First-principles data

With r²SCAN+rVV10, we obtain for a 3-atom Sn cluster on Si(100)-(2×1):H with one H on each dimer atom (lowest-energy isomer identified, without surface reaction) (remark: this method missed its lab check; rests on an intact structure that is metastable against reacting with the surface; the heaped form may be barely stable, or a saddle) a binding energy per atom relative to free atoms (positive = bound) of 2.13 eV.